Calculations on the (O<sub>P</sub>–N<sub>P</sub>) defect complex in zinc-blende indium phosphide (Cs-symmetric defect, net charge +1) with r²SCAN (remark: the structure may be metastable in r2SCAN) yield a d<sub>min</sub>(N–In) at the defect (64-atom host supercell, 1 k-point) of 2.169 angstrom, an average O–In bond length (3 bonds of the defect O, 64-site supercell, single k-point) of 2.210 angstrom and a net spin magnetic moment of 0 μB.